| Compound | Case | Functional | Remark | Result |
|---|---|---|---|---|
| Ta((CH3)3CN) adsorbed on Al-terminated Al3Ta(110) precovered with 17.2 Al per nm² | surface cell area 1.4 nm² | RPBE//rev-vdW-DF2 | the same calculation in rev-vdW-DF2 missed its lab check on clean surfaces; the surface itself rearranges; the layer rearranges into a higher form than its reference, and a lower one may exist; an adsorbed state may be short-lived | formation energy (against Ta(s), CH4(g), NH3(g) and H2(g)) 4.82 eV; change in adsorption energy from the clean surface (positive if weaker) 0.50 eV |
| COOH on F/Rh(111) at an F precoverage of 9.9 atoms/nm² | surface cell area 1.01 nm² | rev-vdW-DF2 | this method missed its lab check on clean surfaces | formation energy (against H2O(g), CH4(g) and H2(g)) 1.12 eV; change in adsorption energy from the clean surface (positive if weaker) -0.04 eV |
| SiH3 on Br/Mo(321) at an Br precoverage of 7.2 atoms/nm² | surface cell area 1.11 nm² | RPBE//rev-vdW-DF2 | the same calculation in rev-vdW-DF2 missed its lab check on clean surfaces; an adsorbed state may be short-lived | formation energy (against SiH4(g) and H2(g)) -0.66 eV; change in adsorption energy from the clean surface (positive if weaker) 1.23 eV |
| CH2N* on Al-terminated D0₂₃ (tI16) ZrAl3(110) | - | rev-vdW-DF2 | this method missed its lab check | formation energy (against CH4(g), NH3(g) and H2(g)) 0.39 eV |
| BH2 on acac-precovered Ir(111) (3.1 acac/nm²) | 1.61 nm² cell, acac: acetylacetonate | optB88-vdW//rev-vdW-DF2 | the same calculation in rev-vdW-DF2 missed its lab check on clean surfaces; the layer rearranges into a lower form than its reference; an adsorbed state may be short-lived; the layer has a lower arrangement that the search missed; the search may have missed a lower arrangement of the layer | formation energy (against BH3(g) and H2(g)) -1.67 eV |
| adsorbed Al(C2H5)(acac) on the mixed Al/Ru-terminated RuAl(110) surface | acac: acetylacetonate | optB88-vdW//rev-vdW-DF2 | the same calculation in rev-vdW-DF2 missed its lab check | formation energy (against Al(s), CH4(g), H2O(g) and H2(g)) 2.37 eV |
| N interstitial near the amorphous SiO2/amorphous InGaZnO4 interface | 1.8 Å into the amorphous InGaZnO4 from interface 2, bonded to 1 Ga + 2 O at charge +3, bonded to 1 In + 1 O + 1 Si + 1 Zn at charge -1, Fermi level at the VBM of amorphous InGaZnO4, against N2 molecules | r2SCAN meta-GGA | one site in one model; not converged with the cell's size; not checked against measurements | formation energy (charge +3) 1.09 eV; formation energy (charge +2) 1.45 eV |
| In vacancy near the pseudomorphic In0.5Ga0.5As/InP(001) interface | 2.2 Å into the In0.5Ga0.5As from interface 1, at a site bonded to 4 As, Fermi level at the VBM of In0.5Ga0.5As, against tetragonal In | HSE06 hybrid DFT | one site in one model; a nearby site is lower; a lower state of another sort isn't counted; a hybrid's energy for a metal is a doubtful reference; not checked against measurements | formation energy (charge -3) 4.83 eV |
| interstitial H near the interface of SiO2 on Si0.5Ge0.5(001) strained to Si | 0.4 Å into the amorphous SiO2 from interface 2, bonded to 1 Si at charge +1, bonded to 1 Si at charge -1, Fermi level at the VBM of Si0.5Ge0.5, against H2 molecules | HISS | one site in one model; includes a wider rearrangement of the stack; its depth differs with its charge; not checked against measurements | formation energy (charge +1) 0.93 eV |
| N on O's site near the interface of SiO2 on the polar faces of Al0.25Ga0.75N | 1.2 Å into the amorphous SiO2 from interface 2, the N face, (000-1), of Al0.25Ga0.75N against SiO2, at a site bonded to 2 Si, Fermi level at the VBM of Al0.25Ga0.75N, against N2 molecules and O2 molecules | HISS | one site in one model; not checked against measurements | formation energy (charge 0) 4.23 eV; formation energy (charge -1) 6.46 eV |
| HCO adsorbed on Ru(0001) with a precoverage of 2.9 PF3 nm⁻² | surface cell area 1.02 nm² | r²SCAN+rVV10//rev-vdW-DF2 | the same calculation in rev-vdW-DF2 missed its lab check on clean surfaces | formation energy (against CH4(g), H2O(g) and H2(g)) 1.24 eV |
| O interstitial near the amorphous HfO2/amorphous InGaZn4O7 interface | 0.3 Å into the amorphous HfO2 from interface 2, bonded to 1 O at charge +2, bonded to 1 Hf + 1 In + 1 Zn at charge -2, Fermi level at the VBM of amorphous InGaZn4O7, against O2 molecules | r2SCAN meta-GGA | one site in one model; the defect moves or rebonds away from this site; not converged with the cell's size; not checked against measurements | formation energy (charge 0) 0.70 eV |